Simulation summary

Compound	Space group	Case	Theory	Remark	Result
Ba$_{2}$Mg$_{17}$	R$\bar{3}$m, no. 166	geometry optimized at the r²SCAN level	HSE06	-	resistivity–mean free path product for transport along a, constant-λ approximation 23.3 ×10⁻¹⁶ Ω m²; c-axis ρ₀λ figure of merit in the constant-mean-free-path approximation 18.9 ×10⁻¹⁶ Ω m²; ρ·λ (constant-MFP model, with ρ taken as 3/Tr σ) 21.6 ×10⁻¹⁶ Ω m²
a-In–Ga–Zn–O with cation ratio In:Ga:Zn = 1:4:1	-	O atom (bonded to 3 Ga; 2.88 Å from the defect) at an O vacancy holding two H (charge +2; as one H on metal and a hydroxyl; the missing O was bonded to 1 In and 2 Ga; nearest metals Ga at 1.6 Å, Ga at 2.0 Å, In at 2.6 Å, Ga at 3.2 Å and Ga at 3.3 Å)	r2SCAN	not checked against measurements; a learned potential made the glass; without the cell's charged background, about 0.2 eV higher per unit of positive charge; with the core hole its sign may differ	initial-state O 1s core-level shift (CLS) from the mean O binding energy in the defect-free film -0.48 eV; O 1s BE shift (initial state only, same atom, defective minus pristine) 0.28 eV
bare Si(100), with buckled dimers (p(2×2))	-	surface Si atom (bonded to 3 Si, and to Cl of the adsorbate; 0.4 Å below the adsorbate-free surface's top heavy atom; one of 2 alike) beside intact adsorbed TaCl5, coverage 0.85 per nm²	r2SCAN+rVV10	partly dissociated, with a bond stretched by over 18%; at best metastable, as a reacted form is lower	shortest Si-Si bond distance 2.34 Å; largest bonded Si–Si distance 2.40 Å; Si–Cl bond length to the adsorbate 2.29 Å
Al(C2H5)Br adsorbed on Al-terminated Al3Ti(110)	-	-	r2SCAN+rVV10//rev-vdW-DF2	the same calculation in rev-vdW-DF2 missed its lab check	formation energy relative to Al(s), HBr(g), CH$_{4}$(g) and H$_{2}$(g) -0.96 eV